Calculated properties

## cubic InP(331) surface (F-43m, No. 216)
DFT-r2SCAN results
remark: may be polar
surface energy: 0.98 J/m²
observed: InP (F-43m): surface energy = 0.86 J/m² (single crystal, (110) face, indentation bend fracture)

## Mn3Fe (Pmmm, No. 47)
r²SCAN+DMFT at 600 K with a fixed double counting, paramagnetic, with an assumed rate for phonons results
resistivity at 600 K by DMFT: 99 μΩ cm
paramagnet's Seebeck coefficient at 600 K by DMFT: 0.0 μV/K

## defect chalcopyrite ZnGa2Te4
r²SCAN+rVV10 results
density: 5.64 g/cm³
energy above competing phases: -17 meV/atom
cohesive energy: 2.98 eV/atom
observed: density = 5.67 g/cm³ (defect chalcopyrite, structure assignment uncertain)

## FeSi-type ZrSb
r²SCAN+rVV10 results
volume: 22.6 Å³ per atom

## ThCu2As2 (Pnma, No. 62)
r²SCAN, harmonic results
top of the phonon spectrum by r2SCAN: 248 cm⁻¹
lowest frequency by r2SCAN among the waves that double the primitive cell (negative if imaginary): 26 cm⁻¹
ratio of the lowest phonon gap's upper edge to its lower (1 if there is no gap) by r2SCAN: 1.06

## ZnMnGa4S8 (P-4, No. 81), temperature: 300, mass of: S, mass: 79.0
Boltzmann equation in r²SCAN+rVV10, with S's mass set to 79 results
remark: without scattering by spins
lattice thermal conductivity along b at 300 K by the Boltzmann equation in r2SCAN, with one element's mass changed: 7.34 W/(m K)
lattice thermal conductivity along c at 300 K by the Boltzmann equation in r2SCAN, with one element's mass changed: 10.16 W/(m K)

## HgGa4Sb4Te (R3m), temperature: 300
Boltzmann equation in PET-MAD, on a structure that the potential relaxed and DFT didn't results
share of the lattice thermal conductivity that is tunnelling between modes at 300 K by the Boltzmann equation in a learned potential: 2.00 %
share of the heat-carrying phonons' scattering that is by four-phonon collisions at 300 K by the Boltzmann equation in a learned potential: 18.0 %
free path beyond which half of the heat is carried at 300 K by the Boltzmann equation in a learned potential: 43.6 nm
lattice thermal conductivity along a at 300 K by the Boltzmann equation in a learned potential: 5.58 W/(m K)
lattice thermal conductivity along b at 300 K by the Boltzmann equation in a learned potential: 5.58 W/(m K)
lattice thermal conductivity along c at 300 K by the Boltzmann equation in a learned potential: 2.32 W/(m K)

## Mg2SnSiP4 (I-4, No. 82)
DFT-HSE06 results
theoretical least direct gap: 2.32 eV

## Ba2RuO5 (I4mm, No. 107)
DFT-r2SCAN results
volume: 17.4 Å³ per atom

## BaV4O9 (P4/n, No. 85)
r²SCANh results
formation energy: -2.86 eV per atom

## SrNi2As2 (I4/mmm), (001) surface, no spin
DFT-r2SCAN results
work function: 1.94 eV

## Gd2Co7-type Th2Fe7
DFT-r2SCAN results
density: 9.87 g/cm³
energy above competing phases: 37 meV/atom
cohesive energy: 4.91 eV/atom
states at Fermi level: 0.76 per eV per atom

## La3Sc5O12 (Ia-3d, No. 230)
DFT-r2SCAN results
bulk modulus: 135 GPa

## Co2ZrAl(331) surface (Fm-3m, No. 225)
DFT-r2SCAN results
work function: 3.72 eV

## Ag2CdGeTe2Se2 (C2, No. 5)
r²SCAN+rVV10 results
density: 5.92 g/cm³
energy above competing phases: 34 meV/atom
cohesive energy: 3.01 eV/atom

## Sc2HfN3 (P-3m1, No. 164)
the Boltzmann equation for a metal (on r²SCAN's electron-phonon coupling, with PBEsol's spin-orbit correction) results
mean free path of electrons at 300 K in r2SCAN, with any correction for spin-orbit coupling: 11.4 nm
phonon-limited resistivity at 300 K in r2SCAN, with any correction for spin-orbit coupling: 13.78 μΩ cm
resistivity at 300 K of a square wire 8 nm wide in r2SCAN, with any correction for spin-orbit coupling: 29.2 μΩ cm
Drude lifetime of the electrons at 300 K in r2SCAN, with any correction for spin-orbit coupling: 12.4 fs
ratio of the highest to the lowest resistivity by direction in r2SCAN, with any correction for spin-orbit coupling: 1.38
phonon-limited resistivity at 300 K along the best direction in r2SCAN, with any correction for spin-orbit coupling: 12.52 μΩ cm

## AgMgInS3 (Cm, No. 8)
HSE06 with spin-orbit coupling where it matters, averaged at 300 K, over all directions results
mean hole mass in HSE06: 0.99 mₑ

## LaMg2Ni9 (R-3m)
DFT-r2SCAN results
share of the positive part of the expansion at 300 K that modes with a negative Grüneisen parameter cancel, by r2SCAN: 0.00 %
mean linear thermal expansion at 300 K in the full quasi-harmonic approximation by r2SCAN: 12.5 10⁻⁶/K

## SrAuIn3 (I4mm)
the bands' velocities (r²SCAN, with PBEsol's spin-orbit correction) results
plasma energy in r2SCAN, with any correction for spin-orbit coupling: 5.45 eV

## V2Co3Ga3 (Immm, No. 71)
DFT (LDA) results
density: 8.86 g/cm³
energy above competing phases: 9 meV/atom
states at Fermi level: 0.47 per eV per atom

## RbLaS4 (P4/nbm, No. 125)
AMSET without the carriers' screening of phonons (r²SCAN's bands fitted to HSE06's, with spin-orbit coupling) results
mobility of electrons at 900 K by AMSET: 4 cm²/(V s)
peak power factor with electrons at 900 K by AMSET: 17.7 μW/(cm K²)
Seebeck coefficient with 10¹⁹ electrons per cm³ at 900 K by AMSET: -567 μV/K
peak figure of merit with electrons at 900 K for an assumed lattice: 0.99
mobility of electrons at 900 K by AMSET along the second-best axis: 6 cm²/(V s)
rate at which polar phonons scatter electrons in the pure crystal at 900 K: 567.8 per ps

## Fe(SO4)F (C2/c)
r²SCAN+U results
density: 3.42 g/cm³
energy above competing phases: -6 meV/atom

## LaAg2Si2 (I4/mmm, No. 139), gap: HSE06
r²SCAN, with independent particles results
thickness for an optical density of 3 at 193 nm: 50 nm
film's refractive index n at 193 nm: 1.51
film's extinction coefficient k at 193 nm: 2.15

## LiHgVO4 (Cmcm, No. 63), temperature: 300
r²SCAN+rVV10 results
lattice thermal conductivity in r2SCAN with dispersion forces at 300 K in the best direction: 3.7 W/(m K)
mean lattice thermal conductivity with one isotope of each element at 300 K by the Boltzmann equation in r2SCAN: 3.18 W/(m K)
share of the heat-carrying phonons' scattering that is by four-phonon collisions at 300 K by the Boltzmann equation in r2SCAN: 14.1 %
free path beyond which half of the heat is carried at 300 K by the Boltzmann equation in r2SCAN: 13.6 nm
lattice thermal conductivity along a at 300 K by the Boltzmann equation in r2SCAN: 2.34 W/(m K)
lattice thermal conductivity along b at 300 K by the Boltzmann equation in r2SCAN: 3.52 W/(m K)

## GeTe(001) surface (Pnma, No. 62)
r²SCAN+rVV10 results
surface energy: 0.34 J/m²

## γ-ZrH
DFT-r2SCAN results
mean ε2 of the transitions between bands from 800 to 2500 nm: 23.1
mean absorption of a small sphere in water from 700 to 1350 nm: 6.1 μm² per μm³
mean absorption of a small sphere in water from 400 to 700 nm: 16.6 μm² per μm³

## Sn4P3 (R-3m, No. 166)
the bands' velocities (r²SCAN, with PBEsol's spin-orbit correction) results
plasma energy in r2SCAN: 4.68 eV

## BaWN3 (P2_1/c, No. 14)
DFT-r2SCAN results
formation energy: -0.79 eV per atom

## chalcopyrite ZnGeP2 (I-42d, No. 122), gap: own, wavelength: 589, thickness: 500
r²SCAN with independent particles and r²SCANh's gap, at long wavelengths results
long-wave refractive index by independent particles: 3.13
long-wave birefringence by independent particles: 0.020
observed: refractive index = 3.14 (at 2300 nm), size of the birefringence = 0.04 (chalcopyrite, approximate)

## CdNi2TeO6 (R3)
r²SCAN+DMFT at 600 K with no U on the anions, paramagnetic, at long wavelengths results
long-wave refractive index by DMFT: 2.084

## Mg2ZnS3 (Cmc2_1, No. 36), temperature: 300, grain: 20
Boltzmann equation in the hybrid HSE06 results
mean lattice thermal conductivity at 300 K by the Boltzmann equation in HSE06: 14.14 W/(m K)
lattice thermal conductivity in its worst direction at 300 K by the Boltzmann equation in HSE06: 12.89 W/(m K)
ratio of the best direction's lattice thermal conductivity to the worst's at 300 K by the Boltzmann equation in HSE06: 1.23
mean width of the phonons, as a share of their frequency, at 300 K by the Boltzmann equation in HSE06: 0.88 %
share of the lattice thermal conductivity that is tunnelling between modes at 300 K by the Boltzmann equation in HSE06: 1.20 %
mean lattice thermal conductivity in HSE06 at 300 K in grains of 20 nm: 3.71 W/(m K)

## ScFeCo2 (R-3m, No. 166)
DFT-r2SCAN results
magnetic moment: 1.22 μB per atom